DFT results

silicon, carbon–platinum defect pair (CSi–PtSi), charge -1, Cs but nearly C3v symmetry, local vibrational mode: the 2nd highest of 2 / PBEsol at r²SCAN's lattice / vibrational wavenumber in the harmonic approximation using a cell with 64 sites and a single k point: 669 cm^-1
gas-phase dissociation BH2Ph → BH2 + Ph / ωB97M-V//ωB97X-D3(BJ) (remark: not checked against measurements) / BDE at 0 K: 5.20 eV
InGaZnO4 in P2/m, Se on O's site, Ga and Zn ordered in rows, charge 0, on the O site with 1 Ga at 1.94 Å and 3 In at 2.21 to 2.23 Å, atom: In with 5 O at 2.11 to 2.29 Å and 1 Se at 2.52 Å, 2.5 Å from the defect / HSE06 ΔSCF on r²SCAN geometries (remark: such values missed their lab check, which had only other elements) / In 3d core-level shift relative to the same site in the perfect crystal: -0.03 eV / In 3d core-level binding energy shift relative to the average over In sites in the perfect crystal: 0.00 eV
acetic acid adsorbed on hydroxylated rutile SnO2(110), with 4.7 terminal OH and 4.7 bridging OH per nm², adsorbed as the whole molecule, 0.78 per square nanometre / HSE06-D3//r²SCAN+rVV10 (remark: not checked against measurements; depends on the slab's thickness) / adsorbate binding energy E_b (more negative = stronger binding): -0.83 eV
aqueous conversion of [ReO3(H3SiO4)(H2O)2] (distorted octahedral, singlet, ligand bound by 1 O, protonated at O ×3) to [ReO3(H3SiO4)] (tetrahedral, singlet, ligand bound by 1 O, protonated at O ×3), balanced by liquid water; ligand, in any protonation state: silicate / r²SCAN-D4/SMD//B3LYP-D4 with no outer waters (remark: not checked against measurements) / standard ΔG at 25 °C: -12.9 kJ/mol
AlMe3 adsorbed on amorphous SiO2 with 4.1 Si-CH3 per nm², adsorbed as the whole molecule, 0.69 per square nanometre / RPBE-D3//r²SCAN+rVV10 (remark: not checked against measurements; one small patch, and a learned potential made the glass; at best metastable, as a reacted form is lower in r2SCAN+rVV10) / adsorption energy with respect to half a free trimethylaluminium dimer: -0.27 eV
InGaZnO4:Si (R3m, 25% substitution on the In site, [Si] = 3.1×10²¹ cm⁻³), ordered uncharged dopants in a crystal with separate gallium and zinc layers, r2SCAN-optimized lattice of the undoped material, spin-orbit effects ignored / TASK on r²SCAN geometries (remark: not checked against measurements) / computed band gap of the pristine host: 2.669 eV
Ge (Fd-3m) doped with 0.781 at.% substitutional Bi (3.4×10²⁰ cm⁻³), periodically repeated neutral dopants, lattice constants fixed at the undoped r2SCAN values, no SOC, L-point conduction band edge / DFT-r2SCAN (remark: not checked against measurements) / scattering potential of the dopant for conduction electrons (product of cell volume and r.m.s. matrix element, wave vector change 0.96 Å⁻¹, 0.02 eV from the band edge): 34 eV Å³
free-standing (100) slab of nonpolar orthorhombic (Pbcn) HfO2 with 6 cation layers, clean slab, indexed to a 4.9 × 5.7 × 5.2 Å bulk cell / HSE06 on r²SCAN+rVV10 geometries (remark: not checked against measurements; the k-mesh can miss a band edge) / electron affinity (EA) based on the bulk conduction band edge, averaged over the top and bottom surfaces: 2.39 eV
abstraction reaction GeCl2 + SiH3 → GeCl + SiH3Cl in the gas phase / r²SCAN-D4//ωB97X-D3(BJ) (remark: the same calculation in ωB97M-V missed its lab check on activation energies; the saddle lies below the separated products) / ΔH‡(298 K) relative to separated reactants on the doublet surface: -46.0 kJ/mol
polar orthorhombic (Pca21) Hf0.5Zr0.5O2 with Sr on 6.25% of the cation sites and compensating vacancies on 3.12% of the O sites, stress-free, one quasi-random Hf15Zr15Sr2O62 cell, uniform polarization reversal with oxygen crossing the cation planes, through Pbcm / HSE06 on r²SCAN+rVV10 geometries (remark: not checked against measurements) / energy barrier for polarization reversal: 153.6 meV per formula unit
FeSi-type ruthenium monosilicide, cobalt at an interstitial site (Co_{i}) / r²SCAN with HSE06 band edges (remark: a lower state may be missing; this method missed its lab check) / maximum stable charge state, q_max: 1 e / lower limit of the stable charge states: -1 e